DFT results

binary-encounter-Bethe (BEB) theory on Hartree-Fock orbitals with an ωB97M-V threshold predicts that gaseous BOI (name: iodooxoboron) (remark: not checked against measurements) has a total electron-impact ionization cross section at 100 eV of 7.03 Å², a total electron-impact ionization cross section at 200 eV of 5.48 Å², a total electron-impact ionization cross section at 500 eV of 3.18 Å² and a total electron-impact ionization cross section at 1000 eV of 1.92 Å². r²SCAN-D4//ωB97X-D3(BJ) predicts that the gas-phase dissociative ionization e⁻ + SiEt(OMe) → SiEt + OCH3⁺ (rearranged) + 2 e⁻ (remark: not checked against measurements) has a thermochemical threshold Eth(0 K) of 11.88 eV.